Crystal; Symmetry; Method; Remark; Result
LaIn2BO6; R32; PBE; -; volume 13 Å³ per atom
ZnSnSe2; Imma; LDA; -; computed band gap 0.0 eV
Co3RuGeSi3; R3; PBE; -; magnetic moment 0.1 μB per atom
ordered Ge0.5Si0.5O2; F-43m; PBEsol; -; "shear modulus (Hill average) 41.03 GPa; Young's modulus (Hill average) 111.5 GPa; elastic constant C11 159.6 GPa; elastic constant C12 117.5 GPa; elastic constant C44 63.94 GPa"
K2NaGaP2; Ibam; PBE; -; computed smallest direct gap 1.310 eV
rock-salt CsI; -; LDA; -; hole mass (harmonic mean over directions) 1.092 m_e
Al4TeSe2S; P3m1; PBE+D3(BJ); without LO-TO splitting; highest zone-center phonon 461 cm⁻¹
Sr2HfGeO6; Fm-3m; MACE-MPA-0 (machine-learned potential); -; volume 13 Å³ per atom